At the r2SCAN level, Hf₂SrBaO₆ in R3 shows a mean electron mass of 0.47 m_e.